DFT results

A surface Ru atom (bonded to 9 Ru, and to Cl and W of the adsorbate; 0.1 Å above the adsorbate-free surface's top heavy atom; one of 2 alike) beside intact adsorbed WCl5 on bare Ru(0001) (coverage 0.99 per nm²) was studied in RPBE ΔSCF on r2SCAN+rVV10 geometries (remark: its lab check passed, but had no case like this; at best metastable, as a reacted form is lower), where its BE(Ru 3d5/2) relative to the Fermi edge with single-line experimental calibration equals 279.80 eV and its Ru 3d5/2 binding energy shift relative to the substrate peak equals -0.19 eV.
One H2O molecule in P2O5-SiO2 glass with an atomic ratio Si:P of 8:1 (model composition Si32P4O74) (at one cell's lowest site, centred 1.96 Å from the nearest atom of the undisturbed glass, closest contact H to O 1.63 Å) was studied in rev-vdW-DF2 on r2SCAN+rVV10 geometries (remark: not checked against measurements; the glass is a bond-switching model), where its E_sol (vs. free gas, < 0 if bound) equals -0.50 eV.
Within PBE0-D3(BJ)//ωB97X-D3(BJ), the gas-phase dissociation Si(nBu)F2 → SiF2 + nBu (remark: not checked against measurements) is found to have a bond cleavage energy at 0 K of 1.78 eV.
A Si monovacancy in hafnon (hafnium orthosilicate) (charge -1, spin 1/2, about C1 symmetry, nucleus: O with 2 Hf at 1.95 to 1.96 Å, 2.49 Å from the atom with the most spin) was studied in r2SCAN on HSE06 geometries (remark: in a test radical the isotropic part was over 25% off the all-electron value), where its ¹⁷O A_iso equals -23.3 MHz and its anisotropic ¹⁷O hyperfine coupling constant b (A∥ = a + 2b) equals -7.29 MHz.
Within B3LYP-D4/C-PCM, the second transition state in the aqueous cleavage of the Ge-O bond of Ge(OH)3-OSiH3 (a cluster model of SiGe's oxide) by NH3 (3 further explicit waters, etchant at 1 mol/L, associative path; at this point: Ge-O forms) is found to have a d(Ge–O) for the bond to the leaving group of 1.818 Å, an imaginary frequency magnitude of 72 1/cm, a d(Ge–O) of the forming bond of 2.780 Å and an angle between the forming bond and the leaving-group bond of 170 °.
gaseous ZrCl2(OiPr)2 was studied in PBE0-D3(BJ), where its distance from the central Zr to the ligand Cl atom equals 2.373 Å, its distance from the central Zr to the ligand O atom equals 1.884 Å, its intrinsic atomic orbital charge on the central Zr equals 1.44 e and its QTAIM atomic charge q(Zr) at the central atom equals 2.51 e.
The reaction WCl5 → WCl4* + Cl* on bare TiN(100) (1.16 nm² cell, gas at 10 Pa) was studied in transition-state theory on rev-vdW-DF2//r2SCAN+rVV10 (remark: this method missed its lab check on sticking probabilities; its electronic state is in doubt), where its Arrhenius activation energy of the reaction from the adsorbed state at 250 °C equals 0.92 eV, its log k (base 10, k in s⁻¹) for the surface reaction from the adsorbed state at 250 °C equals 4.0, its common logarithm of the rate coefficient for the reverse process (per second) at 250 °C equals 2.9 and its log10 of the site-normalised forward rate (s⁻¹) at 250 °C, reverse step neglected equals 3.7.
bare buckled-dimer Ge(100), p(2×2) cell, following HBr adsorption to 6.3 × 10¹⁴ molecules cm⁻² (1.28 nm² cell) was studied in RPBE//r2SCAN+rVV10 (remark: a rebuilt layer, which a real surface needn't reach; r2SCAN+rVV10 missed its lab check on level shifts), where its vacuum level shift relative to the unmodified surface, referenced to the electrostatic potential deep in the slab equals 0.95 eV.